Computed values

* HfSiO4 in I41/amd, Y on Hf's site next to Y on Hf's site, in its lowest form at each charge: DD-r2SCAN (remark: the pair may not be bound; not checked against measurements) lowest principal value of the elastic dipole (positive if it expands the crystal) (charge -2, Fermi level at the valence band top) 27.8 eV, middle principal value of the elastic dipole (positive if it expands the crystal) (charge -2, Fermi level at the valence band top) 28.3 eV, highest principal value of the elastic dipole (positive if it expands the crystal) (charge -2, Fermi level at the valence band top) 30.8 eV
* wurtzite GaN in P6_3mc, #186, V_Ga-F_N, global-minimum configuration found for each charge state: DD-r2SCAN (remark: the spin is unsure; not checked against measurements) lowest principal value of the elastic dipole (positive if it expands the crystal) (charge +1, Fermi level at the valence band top) 4.2 eV, middle principal value of the elastic dipole (positive if it expands the crystal) (charge +1, Fermi level at the valence band top) 7.0 eV, highest principal value of the elastic dipole (positive if it expands the crystal) (charge +1, Fermi level at the valence band top) 9.9 eV